Calculations on the band of the antisymmetric C-H stretch of CH3 bonded to N (the 3rd highest in wavenumber of 3 such; 2 modes per cell) at the reacting site after the step O-H* + O-Hf(C5H5)(NMe2)2* → (O)2Hf(C5H5)(NMe2)* + HNMe2 (earlier: HfCp(NMe2)3 binds at O-H and loses NMe2 as HNMe2) on amorphous SiO$_2$ with 4.1 OH/nm² (cell covering 1.5 square nanometres) with PBEsol (remark: one small patch, and a learned potential made the glass; the product may have lower forms) yield a mean length of the stretching bonds of 1.109 Å.
With r2SCAN+rVV10, we obtain for the band of the antisymmetric C-H stretch of CH3 bonded to Ge (2 modes per cell) at the reacting site after the step SiH3CH3(g) → SiH3* + CH3* (at neighbouring atoms of two dimers in one row (bare Ge and bare Ge)) on otherwise H-terminated Si(001)-2×1 (cell covering 2.4 square nanometres) (remark: the product may have lower forms) a mean length of the stretching bonds of 1.091 Å and a Cartesian force constant between the bond's two atoms (along the bond) of 31.0 eV/Å².